1. MnPt3Ga2 (space group P-3m1): SevenNet-0 (machine-learned potential) (remark: not the ground state) lowest optical-branch frequency at the BZ center (negative for an imaginary mode) 30.57 cm^-1
2. trigonal Be$_{2}$PbZnTe$_{4}$ (space group P3m1), on the lattice of Be2HgZnTe4: HSE06 lowest optical-branch frequency at the BZ center (negative for an imaginary mode) -28.06 cm^-1
3. tetragonal Rb$_{2}$MgGeTe$_{4}$ (space group I$\bar{4}$2m), -0.8% biaxial strain in the (100) plane: r²SCAN lowest optical-branch frequency at the BZ center (negative for an imaginary mode) 47.72 cm^-1
4. tetragonal SnGeSi$_{4}$ (space group I$\bar{4}$m2): GAM lowest optical-branch frequency at the BZ center (negative for an imaginary mode) 92.61 cm^-1
5. tetragonal Ga$_{7}$NAs$_{6}$ (space group I$\bar{4}$m2): GGA-PBEsol lowest optical-branch frequency at the BZ center (negative for an imaginary mode) 46.55 cm^-1
6. rhombohedral ordered Mg$_{0.5}$Zn$_{0.5}$Se (space group R$\bar{3}$m): GGA-PBEsol lowest optical-branch frequency at the BZ center (negative for an imaginary mode) 56.94 cm^-1
7. MgPbSe2 (space group P-3m1): vdW-DF-cx lowest optical-branch frequency at the BZ center (negative for an imaginary mode) 66.45 cm^-1
8. SbInF6 (space group R-3): GGA-PBEsol lowest optical-branch frequency at the BZ center (negative for an imaginary mode) 66.30 cm^-1
9. trigonal TlCdRhI$_{6}$ (space group P312): GGA-PBEsol lowest optical-branch frequency at the BZ center (negative for an imaginary mode) 10.37 cm^-1
10. BaP2O6 (space group P-31m): r2SCAN+D4 lowest optical-branch frequency at the BZ center (negative for an imaginary mode) 103.4 cm^-1, one-third of the trace of the high-frequency dielectric tensor 3.089, long-wavelength index of refraction (isotropic average) 1.758, optical anisotropy Δn (n$_{e}$ − n$_{o}$) 0.003; vs expt.: BaP2O6 (amorphous): refractive index 1.5899 (at 546.06 nm, melt-quenched glass)
11. trigonal ScInAlN$_{3}$ (space group P3m1), at 2 GPa: r²SCAN lowest optical-branch frequency at the BZ center (negative for an imaginary mode) 138.6 cm^-1, isotropic average of the lattice thermal conductivity tensor at 300 K 10.17 W m-1 K-1, lattice thermal conductivity perpendicular to the c axis at 300 K 10.62 W m-1 K-1, κ$_{L}$ along the c axis at 300 K 9.257 W m-1 K-1, orientation-averaged phonon thermal conductivity at 300 K for isotopically pure material 10.17 W m-1 K-1
12. rhombohedral ordered Hg$_{0.4}$Zn$_{0.6}$Se$_{0.2}$Te$_{0.8}$ (space group R3m): Stillinger-Weber (force field) lowest optical-branch frequency at the BZ center (negative for an imaginary mode) 26.82 cm^-1